First-principles data

## alpha-GeTe, [1-100] axis strained uniaxially by +0.5%
HSE06 results
lattice constant a: 4.193 Å
unit cell dimension c: 10.92 Å
density ρ: 6.018 g/cm³
average distance from each atom to its closest neighbor: 2.813 Å
smallest first-neighbour distance of tellurium: 2.813 Å
maximum first-shell bond length around tellurium: 3.267 Å
experiment: unstrained GeTe (R3m): density 6.2 g/cm³; unstrained GeTe (rhombohedral, R3m): a = 4.17, c = 10.71 Å

## NaAlSnTeSe3 (P1), pressure: 4 GPa
r2SCAN results
lattice constant a: 6.436 Å
lattice parameter b: 6.335 Å
unit cell dimension c: 6.672 Å
density ρ: 4.700 g/cm³
average distance from each atom to its closest neighbor: 2.489 Å
smallest first-neighbour distance of tin: 2.512 Å

## CaBi2ZrO6 (R3), at 3 GPa
r2SCAN results
lattice constant a: 5.887 Å
unit cell dimension c: 14.54 Å
density ρ: 7.364 g/cm³
average distance from each atom to its closest neighbor: 2.157 Å
smallest first-neighbour distance of zirconium: 2.043 Å
maximum first-shell bond length around zirconium: 2.186 Å

## GeH3Cl (Cmc21)
HSE06+D3 results
lattice constant a: 7.231 Å
lattice parameter b: 5.605 Å
unit cell dimension c: 8.401 Å
density ρ: 2.167 g/cm³
average distance from each atom to its closest neighbor: 1.651 Å
smallest first-neighbour distance of hydrogen: 1.515 Å